Crystal, System, Theory, Remark, Result
Cl + Ti system (two neutral atoms in free space), "zero of energy at infinitely separated atoms, lowest electronic state obtained", scalar-relativistic ωB97M-V, not checked against measurements, interaction energy (0.2 Å apart) 7291.2 eV; interaction energy (0.25 Å apart) 4691.9 eV; interaction energy (0.3 Å apart) 3111.2 eV; interaction energy (0.35 Å apart) 2122.9 eV; interaction energy (0.4 Å apart) 1504.1 eV; interaction energy (0.45 Å apart) 1100.4 eV
Ga + Xe system (two neutral atoms in free space), "zero of energy at infinitely separated atoms, lowest electronic state obtained", scalar-relativistic PBE0, not checked against measurements, interaction energy (1.3 Å apart) 57.64 eV; interaction energy (1.4 Å apart) 40.22 eV; interaction energy (1.5 Å apart) 28.26 eV; interaction energy (1.6 Å apart) 19.96 eV; interaction energy (1.8 Å apart) 10.08 eV; interaction energy (2 Å apart) 5.151 eV
Li + As system (two neutral atoms in free space), "zero of energy at infinitely separated atoms, lowest electronic state obtained", scalar-relativistic PBE0, not checked against measurements, interaction energy (1.4 Å apart) 5.185 eV; interaction energy (1.5 Å apart) 3.346 eV; interaction energy (1.6 Å apart) 1.870 eV; interaction energy (1.8 Å apart) 0.106 eV; interaction energy (2 Å apart) -1.021 eV
He + Tc system (two neutral atoms in free space), "zero of energy at infinitely separated atoms, lowest electronic state obtained", scalar-relativistic ωB97M-V, not checked against measurements, interaction energy (0.3 Å apart) 776.8 eV; interaction energy (0.35 Å apart) 549.9 eV; interaction energy (0.4 Å apart) 393.8 eV; interaction energy (0.45 Å apart) 285.3 eV; interaction energy (0.5 Å apart) 209.4 eV; interaction energy (0.6 Å apart) 117.8 eV
Ag + Ir system (two neutral atoms in free space), "zero of energy at infinitely separated atoms, lowest electronic state obtained", scalar-relativistic r2SCAN, not checked against measurements, interaction energy (0.4 Å apart) 8059.7 eV; interaction energy (0.45 Å apart) 5581.4 eV; interaction energy (0.5 Å apart) 3976.2 eV; interaction energy (0.6 Å apart) 2170.9 eV; interaction energy (0.7 Å apart) 1244.3 eV; interaction energy (0.8 Å apart) 725.1 eV
Pt + Pb system (two neutral atoms in free space), "zero of energy at infinitely separated atoms, lowest electronic state obtained", scalar-relativistic r2SCAN, "not checked against measurements; lacks spin-orbit coupling, which matters here", interaction energy (2 Å apart) -0.708 eV; interaction energy (2.2 Å apart) -3.505 eV
Kr + Ru system (two neutral atoms in free space), "zero of energy at infinitely separated atoms, lowest electronic state obtained", scalar-relativistic PBE0, not checked against measurements, interaction energy (0.3 Å apart) 9723.1 eV; interaction energy (0.4 Å apart) 4604.2 eV; interaction energy (0.45 Å apart) 3296.0 eV; interaction energy (0.5 Å apart) 2347.6 eV; interaction energy (0.6 Å apart) 1284.8 eV; interaction energy (0.7 Å apart) 766.3 eV
Zn + W system (two neutral atoms in free space), "zero of energy at infinitely separated atoms, lowest electronic state obtained", scalar-relativistic ωB97M-V, "not checked against measurements; lacks spin-orbit coupling, which matters here", interaction energy (1 Å apart) 161.5 eV; interaction energy (1.1 Å apart) 101.9 eV; interaction energy (1.2 Å apart) 65.15 eV; interaction energy (1.3 Å apart) 42.39 eV; interaction energy (1.4 Å apart) 28.08 eV; interaction energy (1.5 Å apart) 18.81 eV